Within r2SCAN+rVV10, C18H22MgO14 (space group No. 2) is found to have an electron density-of-states effective mass of 2.6 m_0, an effective density of states in the conduction band at room temperature of 1e+20 per cm³, an energy separation to the next conduction band of 0.16 eV, an effective mass of a hole (m*_h) of 6.4 m_0, a hole DOS effective mass of 5.0 m_0 and a VB effective density of states at room temperature of 2.8e+20 per cm³.

Within r2SCAN+rVV10, GaLaBa2Se5 (space group No. 2) is found to have an electron density-of-states effective mass of 0.69 m_0, an effective density of states in the conduction band at room temperature of 1.4e+19 per cm³, an energy separation to the next conduction band of 0.59 eV, an effective mass of a hole (m*_h) of 0.94 m_0, a hole DOS effective mass of 1.3 m_0 and a VB effective density of states at room temperature of 3.9e+19 per cm³.

NaPuWO8Se (space group No. 82) was studied in r2SCAN meta-GGA, where its electron density-of-states effective mass equals 1.8 m_0, its effective density of states in the conduction band at room temperature equals 6e+19 per cm³, its energy of the next same-spin conduction band above the lowest conduction band equals 0.21 eV, its separation between the spin-up and spin-down conduction band minima equals 0.87 eV, its effective mass of a hole (m*_h) equals 24 m_0 and its hole DOS effective mass equals 13 m_0.

Within r2SCAN meta-GGA, PaLi2S3 (space group No. 12) is found to have an electron density-of-states effective mass of 5.1 m_0, an effective density of states in the conduction band at room temperature of 2.9e+20 per cm³, an energy of the next same-spin conduction band above the lowest conduction band of 0.02 eV, a hole DOS effective mass of 28 m_0, a VB effective density of states at room temperature of 3.7e+21 per cm³ and a splitting between the top valence band and the next same-spin band of 2.22 eV.

GaRb2CsAs2 (space group No. 72) was studied in r2SCAN+rVV10, where its electron density-of-states effective mass equals 0.18 m_0, its effective density of states in the conduction band at room temperature equals 1.9e+18 per cm³, its energy separation to the next conduction band equals 1.21 eV, its effective mass of a hole (m*_h) equals 1.6 m_0, its hole DOS effective mass equals 2.2 m_0 and its VB effective density of states at room temperature equals 8.4e+19 per cm³.

Within r2SCAN+rVV10, ZrSm2Cs2S6 (space group No. 12) is found to have an electron density-of-states effective mass of 0.86 m_0, an effective density of states in the conduction band at room temperature of 2e+19 per cm³, an energy separation to the next conduction band of 0.37 eV, an effective mass of a hole (m*_h) of 0.94 m_0, a hole DOS effective mass of 2.1 m_0 and a VB effective density of states at room temperature of 7.8e+19 per cm³.

Within r2SCAN+rVV10, CsLi2TaSe4 (space group Ama2) is found to have an electron density-of-states effective mass of 2.2 m_0, an effective density of states in the conduction band at room temperature of 8e+19 per cm³, an energy separation to the next conduction band of 0.00 eV, an effective mass of a hole (m*_h) of 1.3 m_0, a hole DOS effective mass of 1.3 m_0 and a VB effective density of states at room temperature of 3.7e+19 per cm³.

Within r2SCAN meta-GGA, Ca2InSbO6 (space group P21/c) is found to have an electron density-of-states effective mass of 0.42 m_0, an effective density of states in the conduction band at room temperature of 6.8e+18 per cm³, an energy separation to the next conduction band of 2.31 eV, an effective mass of a hole (m*_h) of 5.5 m_0, a hole DOS effective mass of 7.5 m_0 and a VB effective density of states at room temperature of 5.2e+20 per cm³.

ThCsS3 (space group No. 12) was studied in r2SCAN+rVV10, where its electron density-of-states effective mass equals 1.4 m_0, its effective density of states in the conduction band at room temperature equals 4.1e+19 per cm³, its energy separation to the next conduction band equals 0.51 eV, its effective mass of a hole (m*_h) equals 4.3 m_0, its hole DOS effective mass equals 5.0 m_0 and its VB effective density of states at room temperature equals 2.8e+20 per cm³.

Within r2SCAN meta-GGA, Zn4FeSe5 (space group Cm) is found to have an electron density-of-states effective mass of 8.8 m_0, an effective density of states in the conduction band at room temperature of 6.6e+20 per cm³, an energy of the next same-spin conduction band above the lowest conduction band of 0.23 eV, an effective mass of a hole (m*_h) of 12 m_0, a hole DOS effective mass of 7.8 m_0 and a VB effective density of states at room temperature of 5.5e+20 per cm³.

Yb2CoS2O14Te2 (space group No. 2) was studied in r2SCAN+U, where its electron density-of-states effective mass equals 12 m_0, its effective density of states in the conduction band at room temperature equals 1e+21 per cm³, its energy of the next same-spin conduction band above the lowest conduction band equals 0.00 eV, its separation between the spin-up and spin-down conduction band minima equals 3.37 eV, its effective mass of a hole (m*_h) equals 9.5 m_0 and its hole DOS effective mass equals 6.2 m_0.

Within r2SCAN meta-GGA, CaNd2S2F4 (space group I4/mmm) is found to have an electron density-of-states effective mass of 0.53 m_0, an effective density of states in the conduction band at room temperature of 9.6e+18 per cm³, an energy separation to the next conduction band of 0.61 eV, an effective mass of a hole (m*_h) of 0.63 m_0, a hole DOS effective mass of 2.6 m_0 and a VB effective density of states at room temperature of 1e+20 per cm³.

Mn2K3Br5Cl2 (space group No. 139) was studied in r2SCAN+U+rVV10, where its electron density-of-states effective mass equals 0.54 m_0, its effective density of states in the conduction band at room temperature equals 9.9e+18 per cm³, its energy of the next same-spin conduction band above the lowest conduction band equals 0.08 eV, its effective mass of a hole (m*_h) equals 5.5 m_0, its hole DOS effective mass equals 7.1 m_0 and its VB effective density of states at room temperature equals 4.8e+20 per cm³.

Within r2SCAN meta-GGA, La4O3Br4 (space group Pmm2) is found to have an electron density-of-states effective mass of 1.4 m_0, an effective density of states in the conduction band at room temperature of 4.4e+19 per cm³, an energy separation to the next conduction band of 0.23 eV, an effective mass of a hole (m*_h) of 4.8 m_0, a hole DOS effective mass of 3.8 m_0 and a VB effective density of states at room temperature of 1.9e+20 per cm³.

TaInSr2O6 (space group No. 225) was studied in r2SCAN meta-GGA, where its electron density-of-states effective mass equals 8.7 m_0, its effective density of states in the conduction band at room temperature equals 6.4e+20 per cm³, its energy separation to the next conduction band equals 0.00 eV, its effective mass of a hole (m*_h) equals 2.0 m_0, its hole DOS effective mass equals 6.0 m_0 and its VB effective density of states at room temperature equals 3.6e+20 per cm³.

Within r2SCAN+rVV10, Ag4CaCl6 (space group No. 8) is found to have an electron density-of-states effective mass of 0.36 m_0, an effective density of states in the conduction band at room temperature of 5.5e+18 per cm³, an energy separation to the next conduction band of 1.39 eV, an effective mass of a hole (m*_h) of 2.2 m_0, a hole DOS effective mass of 4.7 m_0 and a VB effective density of states at room temperature of 2.6e+20 per cm³.